DFT results

HSE run on LaB3O6 (#5) finished: formation enthalpy = -2.85 eV/atom
r²SCAN run on MnPtF6 (Fm-3m) finished: volumetric mass density = 4.80 g/cm³, decomposition energy ΔEd (compound minus competing phases) = 24 meV per atom, energy of cohesion = 3.86 eV/atom [expt.: MnPtF6 (LiSbF6 type, R-3): density = 5.64 g/cm³ (powder)]